## Ta2Si (space group I4/mcm), unsupported (100) film with a thickness of 0.72 nm, made, 7-layer slab, Si-terminated on both sides
r²SCAN results
optimized spacing between layers 1 and 2, counted from the top surface: 1.037 Å
optimized spacing between layers 2 and 3, counted from the top surface: 1.052 Å
optimized spacing between layers 3 and 4, counted from the top surface: 0.975 Å

## bare Cu(100) surface, I atom (bonded to 4 Cu of the surface; one of 2 alike) of reacted SiH2I2 (split into SiH2 (on Cu) and 2 × I (on Cu)), surface concentration Γ = 0.99 nm⁻²
r2SCAN on r2SCAN+rVV10 geometries results
remark: other products may be lower
Bader atomic charge q(I) in the electronic ground state: -0.32 e
q_Bader(I) with the core hole (hole charge included): 0.03 e
increase in the adsorbate's Bader electron population with the core hole (an overestimate of the charge transfer): 0.73